Calculated properties

| Compound | Space group | Case | Theory | Near-Fermi-level density of states (DOS, window half-width ≈ 0.2 eV) [states/eV per atom] | Spin polarization near EF [%] | Largest atomic spin magnetic moment [μ_B] |
|---|---|---|---|---|---|---|
| HfVS4 | P2/m | sheet, 1 layer | DFT-PBEsol | 0.457 | 89.84 | 1.266 |